N substituting for Si near the interface between SiO2 and Si(001), depth 2.9 Å in Si (interface 2), site coordinated by 4 Si / HSE (remark: one site in one model; this method missed its lab check) / 29Si isotropic hyperfine interaction at the main spin-bearing atom, charge state 0 -235.8 MHz
interstitial Si near the interface of HfO2/SiO2 on Si(001), 2.6 Å into the amorphous SiO2 from interface 1, the upper (001) face of Si against SiO2, bonded to 2 O at charge +2, bonded to 1 O + 2 Si at charge -2 / HSE (remark: one site in one model; the defect moves or rebonds away from this site; this method missed its lab check) / 29Si isotropic hyperfine interaction at the main spin-bearing atom, charge state -1 -479.0 MHz
V_O–F complex near the Si(001)/Si4O5N2 interface, 0.6 angstroms inside the Si4O5N2 (amorphous) from interface 1 / HSE (remark: one site in one model; this method missed its lab check) / 29Si isotropic hyperfine interaction at the main spin-bearing atom, charge state 0 -266.0 MHz
V_Si defect in the near-interface region of SiO2-on-Si0.75Ge0.25(110) with Si0.75Ge0.25 pseudomorphically strained to Si, d_int = 6.7 Å in Si0.75Ge0.25 (interface #1), 1NN shell: 2 Ge, 2 Si / HSE (remark: one site in one model; this method missed its lab check) / 29Si isotropic hyperfine interaction at the main spin-bearing atom, charge state -1 -407.9 MHz
N on Si's site near the interface of pseudomorphic Si0.75Ge0.25 on Si(001), depth 7.2 Å in Si (interface 1), site coordinated by 4 Si / HSE (remark: one site in one model; this method missed its lab check) / 29Si isotropic hyperfine interaction at the main spin-bearing atom, charge state 0 -246.0 MHz
an N vacancy with added 2 H near the interface of Si2N2O on Si(001), 0.2 Å into the Si from interface 1 / HSE (remark: one site in one model; this method missed its lab check) / 29Si isotropic hyperfine interaction at the main spin-bearing atom, charge state 0 -187.7 MHz
O vacancy close to the interface between SiO2 and 4H-SiC(1-100), distance to interface 1 = 5.5 Å, in a-SiO2, Si coordination number 2 / HSE (remark: one site in one model; this method missed its lab check) / 29Si isotropic hyperfine interaction at the main spin-bearing atom, charge state +1 -1085.2 MHz